Q: What does r²SCAN give for Sc3TiAs4 [R-3m] (remark: the magnetic order is undecided)?
A: The largest atom-resolved magnetic moment is 0.27 Bohr magnetons, the saturation magnetic polarisation J<sub>s</sub> is 0.00 T, the Fermi-level spin polarization magnitude is 0.00 % and the magnetic energy difference ΔE = E<sub>other</sub> − E<sub>FM</sub> (lowest-energy other order) is -1 meV per magnetic atom.

Task: estimate the HSE06 result for Sc<sub>7</sub>HfV<sub>7</sub>O<sub>29</sub>(CO<sub>3</sub>) [Cm, no. 8].
Answer: theoretical bandgap energy 4.06 eV